Computed values

According to SevenNet-l3i5 (machine-learned potential), Nb5W4Cr in P4/mmm has a lowest zone-center optical phonon frequency (negative if imaginary) of 38.09 1/cm.
At the PET-OMat-S (machine-learned potential) level, FePt2Mn in Pmmm (remark: not the ground state) shows a lowest zone-center optical phonon frequency (negative if imaginary) of 94.84 1/cm.
According to rVV10, CoIr4Zn in P4/mmm, No. 123 has a lowest zone-center optical phonon frequency (negative if imaginary) of 58.94 1/cm.
At the MACE-MPA-0 (machine-learned potential) level, ScAgSi in P-62m, No. 189 shows a lowest zone-center optical phonon frequency (negative if imaginary) of 89.11 1/cm.
At the MACE-MPA-0 (machine-learned potential) level, Na6HgSn2 in C2/m (remark: doubtful: it relaxed to a cell whose proportions differ from the given one's by over 8%) shows a lowest zone-center optical phonon frequency (negative if imaginary) of 28.65 1/cm.
At the GGA-PBEsol level, VCrPt6 in P4/mmm, No. 123 shows a lowest zone-center optical phonon frequency (negative if imaginary) of 73.64 1/cm.
According to SevenNet-l3i5 (machine-learned potential), Co2NiO3 in P-3m1, No. 164 (remark: not the ground state; doubtful: it relaxed to a cell whose proportions differ from the given one's by over 8%) has a lowest zone-center optical phonon frequency (negative if imaginary) of 85.84 1/cm.
At the PET-OMat-S (machine-learned potential) level, Ti2WRu4Co in C2/m shows a lowest zone-center optical phonon frequency (negative if imaginary) of -95.68 1/cm.